DFT results

Formula	Symmetry	System	Method	Remark	Result
LiYPdSi	F-43m	-	DFT-PBEsol	without LO-TO splitting	highest zone-center phonon 361 cm⁻¹
ordered BeS0.5Se0.5	I-42d	ε = +1.6% along [100], all other strain components zero	hybrid DFT (HSE06)	-	theoretical band gap 3.69 eV
CaPd2As2P2	Immm	-	DFT-PBEsol	-	density of states within about 0.4 eV of the Fermi level 0.263 states/eV per atom; highest zone-centre vibration of the computed cell 441.5 cm⁻¹
KBiSe2	R3m	-	DFT-PBEsol	-	bulk modulus 35 GPa
Ta2NbMoS8	Pmm2	-	r²SCAN+D3(BJ)	-	formation energy -1.22 eV per atom
rhombohedral BiFeO3	R3c	-1.5% uniaxial strain along [0001], other dimensions held	MACE-MPA-0 (machine-learned potential)	-	lowest optical phonon at the zone centre (negative if imaginary) 84.18 cm⁻¹
FeOCl-type TiNBr	-	-	r²SCAN+D3(BJ)	without LO-TO splitting	highest zone-center phonon 664 cm⁻¹
In4PAsSb2	Pmm2	at 3 GPa	r²SCAN+D3(BJ)	-	volume 29.0 Å³ per atom
Sn2SiS2Se4	P3m1	-	rVV10	without LO-TO splitting	highest zone-center phonon 415 cm⁻¹
ZnSiSb2	I-42d	+0.5% biaxial strain in the (100) plane	DFT-PBEsol	-	energy relative to the unstrained cell 0.366 meV/atom; mean in-plane stress, positive in tension 0.431 GPa
Cu4SO3	I-42m	-	DFT (r2SCAN)	-	formation energy -0.52 eV per atom
BiNbO4	C2/c	under biaxial strain of +2% in the (001) plane	MACE-MPA-0 (machine-learned potential)	-	energy relative to the unstrained cell 3.752 meV/atom; mean in-plane stress, positive in tension 1.798 GPa